At the HISS level, the oxygen vacancy complexed with nitrogen in the vicinity of the interface of amorphous Al₂O₃ with bixbyite-type In₂O₃(001) (in the amorphous Al₂O₃, 0.1 Å away from interface 1) (remark: one site in one model; includes a wider rearrangement of the stack; the same calculation in HSE06 missed its lab check) shows an ε(+3/+2) − E_VBM of bixbyite In₂O₃ of 2.06 eV and an ε(+2/-1) − E_VBM of bixbyite In₂O₃ of 2.89 eV.